DFT results

An O atom (bonded to 1 In, 1 Ga and 2 Zn; 2.58 Å from the defect) at interstitial H (charge +1; as a hydroxyl; nearest metals Ga at 2.4 Å, Zn at 2.5 Å, In at 2.9 Å, Zn at 2.9 Å and Zn at 3.0 Å) in amorphous InGaZnO4 of low density (5.24 g/cm³) was studied in HSE06 on r2SCAN geometries (remark: such values missed their lab check; a learned potential made the glass; includes a lasting rearrangement of the glass), where its quadrupole coupling C_Q of ¹⁷O equals -2.58 MHz.